Calculated properties

| Formula | Symmetry | Method | Result |
|---|---|---|---|
| Ti8PtAu3 | P4/mmm | r²SCAN | interband contribution to ε$_{2}$ at 0.5 eV 48; interband contribution to ε$_{2}$ at 0.75 eV 39; interband contribution to ε$_{2}$ at 1 eV 33; interband contribution to ε$_{2}$ at 1.25 eV 33; interband contribution to ε$_{2}$ at 1.5 eV 37; interband contribution to ε$_{2}$ at 2 eV 25 |
| Ga$_{4}$Sr$_{3}$Ge$_{4}$ | C2/m | r²SCAN | interband contribution to ε$_{2}$ at 3 eV 18; interband contribution to ε$_{2}$ at 5 eV 7.4 |
| Sr2PdAg3 | Pmm2 | r²SCAN | interband contribution to ε$_{2}$ at 0.5 eV 17; interband contribution to ε$_{2}$ at 0.75 eV 8.4; interband contribution to ε$_{2}$ at 1 eV 7.7; interband contribution to ε$_{2}$ at 1.25 eV 16; interband contribution to ε$_{2}$ at 1.5 eV 15; interband contribution to ε$_{2}$ at 2 eV 13 |
| CuIrTa | Imm2 | r²SCAN | interband contribution to ε$_{2}$ at 0.5 eV 10; interband contribution to ε$_{2}$ at 0.75 eV 13; interband contribution to ε$_{2}$ at 1 eV 16; interband contribution to ε$_{2}$ at 1.25 eV 28; interband contribution to ε$_{2}$ at 1.5 eV 26; interband contribution to ε$_{2}$ at 2 eV 17 |
| PtWZr$_{2}$ | P4/mmm | r²SCAN | interband contribution to ε$_{2}$ at 0.5 eV 54; interband contribution to ε$_{2}$ at 0.75 eV 48; interband contribution to ε$_{2}$ at 1 eV 37; interband contribution to ε$_{2}$ at 1.25 eV 35; interband contribution to ε$_{2}$ at 1.5 eV 30; interband contribution to ε$_{2}$ at 2 eV 28 |
| Hf4MnIr3 | I4/mmm | r²SCAN | interband contribution to ε$_{2}$ at 3 eV 15; interband contribution to ε$_{2}$ at 5 eV 12 |
| AuRhFe$_{2}$ | I4/mmm | r²SCAN | interband contribution to ε$_{2}$ at 3 eV 16; interband contribution to ε$_{2}$ at 5 eV 5.4 |
| Rh$_{3}$Co | P6$_{3}$/mmc | r²SCAN | interband contribution to ε$_{2}$ at 3 eV 19; interband contribution to ε$_{2}$ at 5 eV 5.7 |
| YRhP | P213 | r²SCAN | interband contribution to ε$_{2}$ at 0.5 eV 38; interband contribution to ε$_{2}$ at 0.75 eV 39; interband contribution to ε$_{2}$ at 1 eV 29; interband contribution to ε$_{2}$ at 1.25 eV 18; interband contribution to ε$_{2}$ at 1.5 eV 20; interband contribution to ε$_{2}$ at 2 eV 19 |
| Zr4SnGe | P4/mcc | r²SCAN | interband contribution to ε$_{2}$ at 0.5 eV 39; interband contribution to ε$_{2}$ at 0.75 eV 34; interband contribution to ε$_{2}$ at 1 eV 33; interband contribution to ε$_{2}$ at 1.25 eV 26; interband contribution to ε$_{2}$ at 1.5 eV 20; interband contribution to ε$_{2}$ at 2 eV 18 |
| CaFe2O4-type Rh$_{2}$NaO$_{4}$ | - | r²SCAN | interband contribution to ε$_{2}$ at 0.5 eV 20; interband contribution to ε$_{2}$ at 0.75 eV 7.3; interband contribution to ε$_{2}$ at 1 eV 6.3; interband contribution to ε$_{2}$ at 1.25 eV 7.2; interband contribution to ε$_{2}$ at 1.5 eV 4.9; interband contribution to ε$_{2}$ at 2 eV 2.4 |
| Bi$_{3}$Sr$_{9}$N$_{2}$ | P$\bar{3}$m1 | r2SCAN+rVV10 | interband contribution to ε$_{2}$ at 3 eV 11; interband contribution to ε$_{2}$ at 5 eV 6.7 |
| FePd3 | P63/mmc | r²SCAN | interband contribution to ε$_{2}$ at 3 eV 14; interband contribution to ε$_{2}$ at 5 eV 5.6 |
| RhV$_{2}$C | R3m | r²SCAN | interband contribution to ε$_{2}$ at 3 eV 18; interband contribution to ε$_{2}$ at 5 eV 11 |
| Mn$_{3}$GeC | Pm$\bar{3}$m | r²SCAN | interband contribution to ε$_{2}$ at 0.5 eV 49; interband contribution to ε$_{2}$ at 0.75 eV 37; interband contribution to ε$_{2}$ at 1 eV 56; interband contribution to ε$_{2}$ at 1.25 eV 40; interband contribution to ε$_{2}$ at 1.5 eV 27; interband contribution to ε$_{2}$ at 2 eV 19 |
| Bi$_{5}$NiBa$_{2}$ | I4mm | r2SCAN+rVV10 | interband contribution to ε$_{2}$ at 3 eV 7.8; interband contribution to ε$_{2}$ at 5 eV 5.4 |
| Bi$_{4}$Pd$_{2}$Ni | C2/m | r²SCAN | interband contribution to ε$_{2}$ at 3 eV 11; interband contribution to ε$_{2}$ at 5 eV 4.5 |
| ZrTiSn | P4/nmm | r²SCAN | interband contribution to ε$_{2}$ at 3 eV 13; interband contribution to ε$_{2}$ at 5 eV 8.0 |
| Y6Sb5S | C2/m | r2SCAN+rVV10 | interband contribution to ε$_{2}$ at 0.5 eV 2.1; interband contribution to ε$_{2}$ at 0.75 eV 0.59; interband contribution to ε$_{2}$ at 1 eV 1.7; interband contribution to ε$_{2}$ at 1.25 eV 7.1; interband contribution to ε$_{2}$ at 1.5 eV 8.0; interband contribution to ε$_{2}$ at 2 eV 11 |
| Rh$_{4}$YSr | F$\bar{4}$3m | r²SCAN | interband contribution to ε$_{2}$ at 0.5 eV 45; interband contribution to ε$_{2}$ at 0.75 eV 51; interband contribution to ε$_{2}$ at 1 eV 57; interband contribution to ε$_{2}$ at 1.25 eV 59; interband contribution to ε$_{2}$ at 1.5 eV 48; interband contribution to ε$_{2}$ at 2 eV 17 |
| Ga$_{4}$Rh$_{2}$Ba$_{3}$ | C2/m | r²SCAN | interband contribution to ε$_{2}$ at 3 eV 7.5; interband contribution to ε$_{2}$ at 5 eV 5.1 |
| AgZn4Ga | F-43m | r²SCAN | interband contribution to ε$_{2}$ at 0.5 eV 120; interband contribution to ε$_{2}$ at 0.75 eV 147; interband contribution to ε$_{2}$ at 1 eV 113; interband contribution to ε$_{2}$ at 1.25 eV 55; interband contribution to ε$_{2}$ at 1.5 eV 35; interband contribution to ε$_{2}$ at 2 eV 32 |
| CoMg$_{2}$La$_{3}$ | Cmmm | r²SCAN | interband contribution to ε$_{2}$ at 3 eV 10; interband contribution to ε$_{2}$ at 5 eV 3.4 |
| La3Pt4Ge2 | C2/m | r²SCAN | interband contribution to ε$_{2}$ at 3 eV 11; interband contribution to ε$_{2}$ at 5 eV 8.7 |
| ZnPt$_{4}$Ca$_{2}$Si$_{3}$ | P$\bar{4}$m2 | r²SCAN | interband contribution to ε$_{2}$ at 3 eV 8.9; interband contribution to ε$_{2}$ at 5 eV 5.9 |
| AlHf4N3 | P63/mmc | r²SCAN | interband contribution to ε$_{2}$ at 0.5 eV 39; interband contribution to ε$_{2}$ at 0.75 eV 42; interband contribution to ε$_{2}$ at 1 eV 57; interband contribution to ε$_{2}$ at 1.25 eV 45; interband contribution to ε$_{2}$ at 1.5 eV 30; interband contribution to ε$_{2}$ at 2 eV 29 |
| NiErB$_{4}$ | Pbam | r²SCAN | interband contribution to ε$_{2}$ at 3 eV 10; interband contribution to ε$_{2}$ at 5 eV 8.8 |
| ordered Mg$_{0.5}$Zn$_{0.5}$Pt$_{3}$ | P4/mmm | r²SCAN | interband contribution to ε$_{2}$ at 0.5 eV 55; interband contribution to ε$_{2}$ at 0.75 eV 38; interband contribution to ε$_{2}$ at 1 eV 38; interband contribution to ε$_{2}$ at 1.25 eV 40; interband contribution to ε$_{2}$ at 1.5 eV 31; interband contribution to ε$_{2}$ at 2 eV 24 |
| PdAgTe | F$\bar{4}$3m | r²SCAN | interband contribution to ε$_{2}$ at 0.5 eV 10; interband contribution to ε$_{2}$ at 0.75 eV 15; interband contribution to ε$_{2}$ at 1 eV 16; interband contribution to ε$_{2}$ at 1.25 eV 11; interband contribution to ε$_{2}$ at 1.5 eV 3.9; interband contribution to ε$_{2}$ at 2 eV 2.1 |
| La2Cu3Au2 | C2/m | r²SCAN | interband contribution to ε$_{2}$ at 3 eV 9.7; interband contribution to ε$_{2}$ at 5 eV 5.2 |
| Ti3Ru4Sn | Pmmm | r²SCAN | interband contribution to ε$_{2}$ at 0.5 eV 8.0; interband contribution to ε$_{2}$ at 0.75 eV 13; interband contribution to ε$_{2}$ at 1 eV 20; interband contribution to ε$_{2}$ at 1.25 eV 22; interband contribution to ε$_{2}$ at 1.5 eV 30; interband contribution to ε$_{2}$ at 2 eV 33 |
| Ni$_{2}$Co$_{3}$Y | P6/mmm | r²SCAN | interband contribution to ε$_{2}$ at 3 eV 13; interband contribution to ε$_{2}$ at 5 eV 6.1 |